{"formula": "Al2As3Na2", "sg": "P2_1/c", "case": "+2.4% (010) biaxial strain", "xc": "rSCAN", "calculated band gap [eV]": 1.50}
{"formula": "GeNbZr", "sg": "P4/nmm", "xc": "hybrid DFT (HSE06)", "calculated band gap [eV]": 0.00}
{"formula": "Cr8Ta", "sg": "I4/mmm", "xc": "DFT (LDA)", "calculated band gap [eV]": 0.00}
{"formula": "C5H5NTe3", "sg": "P-1", "case": "+1.2% (001) biaxial strain", "xc": "SOGGA", "calculated band gap [eV]": 0.36}
{"formula": "IrCo3Al4", "sg": "P4/mmm", "xc": "vdW-DF3-opt1", "calculated band gap [eV]": 0.00}
{"formula": "SSe3TiZr", "sg": "Pm", "case": "ε_[001] = +1%, uniaxial", "xc": "HSE12s", "calculated band gap [eV]": 0.57}
{"formula": "GeSSeSn", "sg": "Pmm2", "xc": "TASK", "calculated band gap [eV]": 0.83}
{"formula": "Co5Ni3Ru2", "sg": "Amm2", "xc": "hybrid DFT (HSE06)", "calculated band gap [eV]": 0.00}
{"formula": "KPH", "sg": "P1", "case": "+1.5% uniaxial strain along [100]", "xc": "CAM-B3LYP", "calculated band gap [eV]": 5.56}
{"formula": "Cd2Pb2SSe3", "sg": "Cm", "case": "with the lattice vectors of Pb2Zn2SSe3", "xc": "DFT (LDA)", "remark": "doubtful: so small a gap may close between the k-points", "calculated band gap [eV]": 0.06}
{"formula": "manganese(IV) oxide", "sg": "Pnnm", "case": "+1% (001) biaxial strain", "xc": "DFT (LDA)", "calculated band gap [eV]": 0.00, "experimental value": "unstrained MnO2 (β): band gap = 0.26 eV (thermal gap from intrinsic conduction, intrinsic conductivity vs temperature)"}
{"formula": "antimony(III) selenide", "sg": "R-3m", "case": "at 2 GPa", "xc": "hybrid DFT (HSE06)", "calculated band gap [eV]": 0.00, "experimental value": "Sb2Se3 (phase not stated) at ambient pressure: band gap = 1.2 eV (direct, approximate value)"}
{"formula": "AlCu3Ta", "sg": "Cmcm", "xc": "LAK", "calculated band gap [eV]": 0.00}
{"formula": "Al2Mg3O8Si", "sg": "Cm", "case": "+1% (010) biaxial strain", "xc": "WC", "calculated band gap [eV]": 3.43}
{"formula": "La4PSbAs2", "sg": "Cmmm", "xc": "hybrid DFT (HSE06)", "calculated band gap [eV]": 0.00}
{"formula": "Cs2CdClI3", "sg": "Immm", "xc": "DFT (r2SCAN)", "calculated band gap [eV]": 2.36}